Simulation summary

crystal	symmetry	system	functional	remark	result
RuLaBa2O6	No. 148	substitutional Sc impurity at the Ba site (Sc_{Ba}), 1 of 6 replaced	DFT-HSE06	not the ground state	calculated gap between the highest occupied and lowest unoccupied levels 0.108 eV; net magnetic moment of the simulation cell (spin only) 8 Bohr magnetons; maximum local spin moment 1.843 Bohr magnetons
Pt3Mg4	No. 166	substitutional Au impurity at the Pt site (Au_{Pt}) (14-fold site), 1 of 12 replaced	MS0	-	mean density of states in a window of roughly ±0.4 eV centred on E_F 0.321 states/eV per atom
AgIrBa2C	No. 123	-	SOGGA	-	mean density of states in a window of roughly ±0.4 eV centred on E_F 0.455 states/eV per atom
CaAgRhH6	F-43m	neutral Ag vacancy, 72-atom cell	DFT-r2SCAN	-	calculated largest spacing between adjacent energy levels near the Fermi level 2.691 eV; calculated gap between the highest occupied and lowest unoccupied levels 0.000 eV
Mg3RhCu2	P-3m1	neutral O interstitial, 36-atom cell	DFT-r2SCAN	-	mean density of states in a window of roughly ±0.4 eV centred on E_F 0.362 states/eV per atom
Al2S3	No. 36	-	r2SCAN+rVV10	-	m_e* 0.55 m_0
FeMnS3	No. 11	(010) surface, 6.5 Å thick layer	DFT-HSE06	-	net magnetic moment μ 1.00 μB per atom
TaRh	P4/nmm	-	DFT-r2SCAN	doubtful	average v_F 3.943 10⁵ m/s
TlHBr2	-	film, in (100) orientation,, approximately 7 Å thick, indexed in the unit cell of the ordered structure	WC	-	ionization potential (IP) 6.07 eV
Rh3W	No. 194	substitutional Fe impurity at the W site (Fe_{W}), 1 of 6 replaced	DFT-r2SCAN	-	substitution energy E_sub 0.54 eV
ZrHf2Al4C6	No. 160	neutral C vacancy (V_{C}) (site 1 of 6), 52-atom simulation cell, with respect to the elemental phases	mBEEF	doubtful: it includes the strain energy of another functional's geometry	formation energy 1.90 eV
Ga3In3AsSb5	No. 8	neutral As on the Ga site (As_{Ga}) (next to 1 As and 3 Sb), 36-atom simulation cell, with respect to the elemental phases	DFT-HSE06	doubtful: it includes the strain energy of another functional's geometry	formation energy 1.72 eV
BiRh4Sr2Sb3	No. 21	-	DFT (LDA)	-	mean density of states in a window of roughly ±0.4 eV centred on E_F 0.699 states/eV per atom
PdTa8	No. 139	(100) surface, 9.6 Å thick layer	DFT-HSE06	-	mean density of states in a window of roughly ±0.2 eV centred on E_F 0.687 states/eV per atom
Sn	P63/mmc	(0001) surface, 3.8 Å film, hydrogen-capped	PBEsol+D3	-	electron affinity χ 4.12 eV
ReWS4	No. 8	two-dimensional structure, number of layers: 1	MS-PBEl	-	E_vac − E_F 4.19 eV
IrBa3O7	No. 127	-	DFT-r2SCAN	doubtful	mean density of states in a window of roughly ±0.4 eV centred on E_F 0.521 states/eV per atom
HgMgTe2	No. 156	substitutional Li impurity at the Mg site (Li_{Mg}), 1 of 9 replaced	MACE-MPA-0+D3(BJ) (machine-learned potential)	-	substitution energy E_sub 0.19 eV
Pb2Ru	No. 123	-	DFT-PBEsol	-	mean density of states in a window of roughly ±0.4 eV centred on E_F 0.990 states/eV per atom
AuIrHf4Si4	No. 83	-	DFT-r2SCAN	-	formation energy -0.84 eV/atom
La2BaO4	No. 227	-	DFT-PBEsol	-	cell parameter a 10.40 Å
kotulskite (PdTe)	P63/mmc	V substituting for Pd, 1 in 16	HISS	-	net magnetic moment of the simulation cell (spin only) 3.166 Bohr magnetons; maximum local spin moment 2.716 Bohr magnetons
cubic Ti2C	-	substitutional Ge impurity at the Ti site (Ge_{Ti}), 1 of 32 replaced	DFT (LDA)	doubtful: it includes the strain energy of another functional's geometry	substitution energy E_sub 2.67 eV
CuSn2SeS3	R-3m	neutral Sn-on-S antisite, 28-atom cell	DFT-r2SCAN	-	mean density of states in a window of roughly ±0.4 eV centred on E_F 0.260 states/eV per atom
Sr2Pd	Pnma	(001) surface, 9.6 Å film	DFT-HSE06	doubtful: it includes the strain energy of another functional's geometry	specific surface energy 0.32 J/m2
Ti4TaN4	I4/m	neutral Ti vacancy, 36-atom cell	HSE12s	-	mean density of states in a window of roughly ±0.4 eV centred on E_F 0.339 states/eV per atom
Zn2PdMg5	No. 69	-	HISS	-	mean density of states in a window of roughly ±0.4 eV centred on E_F 0.254 states/eV per atom
SnCd3K2P4	No. 8	(010) surface, 4.3 Å thick layer	DFT-HSE06	-	calculated E_gap 1.53 eV
Cd3Mg2Se2Te3	No. 44	-	DFT (LDA)	doubtful: it includes the strain energy of another functional's geometry	formation energy -0.59 eV/atom
MnSn	P6/mmm	(10-10) surface, 16.9 Å film	HISS	doubtful	E_vac − E_F 4.30 eV
RuNb3	No. 123	-	DFT-PBEsol	-	mean density of states in a window of roughly ±0.4 eV centred on E_F 0.622 states/eV per atom
BaZnSn	P63/mmc	(11-20) surface, 9.3 Å film	DFT-r2SCAN	-	ionization potential (IP) 3.19 eV